Li7Mn20O40 (Cm) by r2SCAN+U -> crystal density 4.26 g/cc, energy relative to competing phases 29 meV atom⁻¹
Ba$_2$LaAg$_2$ (Pmma) by DFT-r2SCAN -> crystal density 5.69 g/cc, energy relative to competing phases 17 meV atom⁻¹, E$_{coh}$ 2.95 eV atom⁻¹, DOS(E$_F$) 0.85 per eV per atom